DFT results

With r2SCAN meta-GGA, we obtain for CuZn2CoS4 (I-42m) a compression modulus of 79 GPa.